DFT results

Crystal & Space group & Method & Result \\
\hline
Ni$_9$GaAs$_2$ & P4/mmm, no. 123 & DFT-r2SCAN & ρλ figure of merit along the worst transport axis 30.9 ×10⁻¹⁶ Ω m² \\
Cu3O2(BO3) & P21/c & DFT-r2SCAN & electron effective mass at 32° from [101] 0.55 m0; electron effective mass m$_e$* along the b direction 0.90 m0; electron effective mass at 21° from [10−1] 32 m0 \\